DFT results

Task: estimate the PBEsol result for hexagonal ScCuIn (P6₃/mmc).
Answer: computed band gap 0.00 eV

Task: estimate the SCAN+rVV10 result for tetragonal ordered Cs₀.₂Rb₀.₈Br (I4/mmm).
Answer: computed band gap 4.66 eV

Task: estimate the HSE12s result for orthorhombic ordered Hg₀.₆Zn₀.₄Te (Imm2).
Answer: computed band gap 0.77 eV

Task: estimate the PBEsol result for monoclinic ordered PbS₀.₂₅Te₀.₇₅ (C2/m).
Answer: computed band gap 0.55 eV

Q: What does LDA give for orthorhombic Hf₄Mn₃Ir (Pmmm)?
A: The computed band gap is 0.00 eV.

Q: What does HSE06 give for monoclinic Cs₂KRbTe₂Se₄ (Cm)?
A: The computed band gap is 1.73 eV.

Task: estimate the r²SCAN+SOC result for a (110) slab of cubic MgPtAs (F4̄3m) (slab thickness = 8.6 Å).
Answer: computed band gap 0.00 eV

Q: What does BEEF-vdW give for hexagonal Nb₂PtGa₃ (P6₃/mmc)?
A: The computed band gap is 0.00 eV.

Task: estimate the HSE06 result for a (101) slab of tetragonal Ca₅Mg₄Y (P4/mmm) (slab thickness = 15.2 Å).
Answer: computed band gap 0.00 eV

Task: estimate the HISS result for tetragonal NbVRu₂ (P4/mmm).
Answer: computed band gap 0.00 eV

Q: What does WC give for MnFe3Te4 (P-43m) (remark: not the ground state)?
A: The computed band gap is 0.00 eV.

Q: What does HSE06+D3 give for a 2D sheet of monoclinic WMo₂Se₃Te₃ (Cm) (thickness 1 layer)?
A: The computed band gap is 1.82 eV.

Task: estimate the HSE06 result for the (100) surface of ScB4 (P4/mbm) (10.4 Å film).
Answer: computed band gap 0.00 eV

Task: estimate the PBEsol+DMFT result for a (112̄0) slab of trigonal CoAu₂AgIn (P3m1) (slab thickness = 4.3 Å).
Answer: computed band gap 0.00 eV

Task: estimate the HSE06 result for a (010) slab of monoclinic In₄NP₂As (Cm) (slab thickness = 4.0 Å).
Answer: computed band gap 2.47 eV

Q: What does HSE06 give for a (010) slab of monoclinic Y₅TiN₆ (C2/m) (slab thickness = 5.0 Å)?
A: The computed band gap is 0.00 eV.